{"formula": "a single Cu adatom on Cu(110) under 3% of biaxial compression", "xc": "transition-state theory on RPBE with r2SCAN+rVV10's prefactor", "remark": "not checked against measurements", "hop frequency per pathway in the second easiest direction at 25 °C [s⁻¹]": 0.00073, "hop frequency per pathway in the second easiest direction at 100 °C [s⁻¹]": 1.1, "hop frequency per pathway in the second easiest direction at 250 °C [s⁻¹]": 4400, "hop frequency per pathway in the second easiest direction at 400 °C [s⁻¹]": 440000}
{"formula": "Ta monomer on bare AlN(10-10)", "xc": "transition-state theory on HSE06//r2SCAN+rVV10 with r2SCAN+rVV10's prefactor", "remark": "the same calculation in r2SCAN+rVV10 missed its lab check on barriers; assumes that the spin changes freely along the path", "hop frequency per pathway in the second easiest direction at 25 °C [s⁻¹]": 1.6e-38, "hop frequency per pathway in the second easiest direction at 100 °C [s⁻¹]": 2.9e-28, "hop frequency per pathway in the second easiest direction at 250 °C [s⁻¹]": 1.3e-16, "hop frequency per pathway in the second easiest direction at 400 °C [s⁻¹]": 4e-10}
{"formula": "Ga monomer on bare GaN(10-10)", "xc": "transition-state theory on r2SCAN+rVV10", "remark": "this method missed its lab check on barriers", "hop frequency per pathway in the second easiest direction at 25 °C [s⁻¹]": 9.8e-07, "hop frequency per pathway in the second easiest direction at 100 °C [s⁻¹]": 0.0053, "hop frequency per pathway in the second easiest direction at 250 °C [s⁻¹]": 95, "hop frequency per pathway in the second easiest direction at 400 °C [s⁻¹]": 22000}
{"formula": "H adatom on W(110)", "xc": "transition-state theory on r2SCAN+rVV10", "remark": "this method missed its lab check on barriers", "hop frequency per pathway in the second easiest direction at 25 °C [s⁻¹]": 2.1e+09, "hop frequency per pathway in the second easiest direction at 100 °C [s⁻¹]": 1.3e+10, "hop frequency per pathway in the second easiest direction at 250 °C [s⁻¹]": 9.9e+10, "hop frequency per pathway in the second easiest direction at 400 °C [s⁻¹]": 3.2e+11}